[r²SCAN] PtRhNiCr (space group Pmmm): intensity reflection coefficient at 450 nm = 70 %, intensity reflection coefficient at 550 nm = 67 %, intensity reflection coefficient at 633 nm = 66 %, intensity reflection coefficient at 650 nm = 65 %
[r²SCAN+rVV10] MoNb2Te6 (space group C2/m): intensity reflection coefficient at 450 nm = 41 %, intensity reflection coefficient at 550 nm = 42 %, intensity reflection coefficient at 633 nm = 41 %, intensity reflection coefficient at 650 nm = 40 %
[r²SCAN] ZnMgCa6 (space group I4/mmm): intensity reflection coefficient at 450 nm = 51 %, intensity reflection coefficient at 550 nm = 65 %, intensity reflection coefficient at 633 nm = 74 %, intensity reflection coefficient at 650 nm = 76 %
[r²SCAN] BaCaZn4 (space group Immm): intensity reflection coefficient at 450 nm = 56 %, intensity reflection coefficient at 550 nm = 70 %, intensity reflection coefficient at 633 nm = 72 %, intensity reflection coefficient at 650 nm = 73 %
[r²SCAN+rVV10] antiperovskite SnNd3N (space group Pm-3m): intensity reflection coefficient at 450 nm = 44 %, intensity reflection coefficient at 550 nm = 43 %, intensity reflection coefficient at 633 nm = 44 %, intensity reflection coefficient at 650 nm = 43 %
[r²SCAN] AuYSi (space group Pmmm): intensity reflection coefficient at 450 nm = 41 %, intensity reflection coefficient at 550 nm = 42 %, intensity reflection coefficient at 633 nm = 44 %, intensity reflection coefficient at 650 nm = 45 %
[r²SCAN] Co4Fe3Ge2 (space group P-3m1): intensity reflection coefficient at 450 nm = 49 %, intensity reflection coefficient at 550 nm = 55 %, intensity reflection coefficient at 633 nm = 55 %, intensity reflection coefficient at 650 nm = 55 %
[r²SCAN] ZnPd2Mn (space group I4/mmm): intensity reflection coefficient at 450 nm = 62 %, intensity reflection coefficient at 550 nm = 62 %, intensity reflection coefficient at 633 nm = 62 %, intensity reflection coefficient at 650 nm = 62 %
[r²SCAN] PdRhNb6 (space group Pm-3): intensity reflection coefficient at 450 nm = 66 %, intensity reflection coefficient at 550 nm = 67 %, intensity reflection coefficient at 633 nm = 66 %, intensity reflection coefficient at 650 nm = 67 %
[r²SCAN] IrZr2 (space group Pnma): intensity reflection coefficient at 450 nm = 45 %, intensity reflection coefficient at 550 nm = 49 %, intensity reflection coefficient at 633 nm = 51 %, intensity reflection coefficient at 650 nm = 51 %
[r²SCAN] Mg2NbPd9 (space group P4/mmm): intensity reflection coefficient at 450 nm = 56 %, intensity reflection coefficient at 550 nm = 66 %, intensity reflection coefficient at 633 nm = 65 %, intensity reflection coefficient at 650 nm = 65 %
[r²SCAN] TaCuTe2 (space group P21/m): intensity reflection coefficient at 450 nm = 41 %, intensity reflection coefficient at 550 nm = 38 %, intensity reflection coefficient at 633 nm = 37 %, intensity reflection coefficient at 650 nm = 37 %